Simulation summary

According to GLLB-SC, SnGeBi$_4$S$_8$ [C2/m] has a hole mass (harmonic mean over directions) of 0.562 m_e.

According to WC, tin silicide (SnSi$_4$) [Cm] (-0.5% biaxial strain in the (010) plane) (remark: doubtful: the k-points may have missed a band edge, or a crossing of bands) has a theoretical band gap of 0.18 eV.

According to PBEsol, theta-Al2O3 [C2/m] (-4.5% biaxial strain in the (001) plane) (remark: doubtful) has a longest distance from Al to its first shell of neighbours of 1.959 Å.

According to SevenNet-l3i5 (machine-learned potential), the Cr-In compound Cr$_2$In [I4/mmm] (remark: without LO-TO splitting) has a highest zone-center phonon of 249 cm⁻¹.

According to PBE, Pb$_6$SeS$_2$Te$_3$ [P31m] has a volume of 40.1 Å³ per atom.

According to PBEsol, CdGeO3 [R-3c] (remark: doubtful) has a static dielectric constant of 50.4.

At the WC level, calcium titanium tin oxide (Ca$_2$TiSnO$_6$) [P4mm] (on the lattice of Pb2TiSnO6) (remark: doubtful) shows an electron effective mass of 0.72 electron masses.

According to rev-vdW-DF2, WS3 [I4/mcm] (at 3 GPa) has a density of states within about 0.4 eV of the Fermi level of 0.267 states/eV per atom and an enthalpy relative to the P4/nmm structure of -324.3 meV/atom.